Calculated properties

Formula & Case & Functional & Remark & Result \\
\hline
CH3C(CH2)OH* → CH3C(CH)OH* + H*, Al/Cu-terminated η2-CuAl(001), axes b < c < a & - & r2SCAN+rVV10//rev-vdW-DF2 & not checked against measurements & reaction energy relative to isolated adsorbed species, without coadsorbate interactions 0.61 eV \\
β-Si3N4(0001) surface with 6.0 NH2/nm² and 6.0 NH/nm² & reaction N-SiH2(NEt2)* + NH2 → N-SiH2(NH2)* + NEt2 (ligand's substitution by a radical; following N-H* + SiH2(NEt2)2 → N-SiH2(NEt2)* + HNEt2; the grafted Si is bonded to one NH of the surface), 1.50 nm² cell & HSE06-D3(BJ)//r2SCAN+rVV10 with a ωB97M-V cluster correction & not checked against measurements & E(separated products) − E(separated reactants) -0.48 eV; E(adsorbed products) − E(separated reactants), before desorption -0.77 eV; ΔE_des of the gaseous product 0.29 eV \\
CH3C(CH)O(ads) → CH2C(CH)O(ads) + H(ads) on RuAl(110) with mixed Al/Ru termination & - & optB88-vdW//rev-vdW-DF2 & not checked against measurements & reaction energy relative to isolated adsorbed species, without coadsorbate interactions 0.03 eV \\
reaction MoH2Cp2* → MoHCp2* + H* on Mo(110) & - & optB88-vdW//rev-vdW-DF2 & this method puts whole depositions too far uphill; an adsorbate's ring lies on the surface, and has nearly left its metal & reaction energy relative to isolated adsorbed species, without coadsorbate interactions -0.19 eV \\